vdW-DF-cx predicts that Ta6NbC7 (Immm) has a density of states within about 0.4 eV of the Fermi energy of 0.325 states/eV per atom.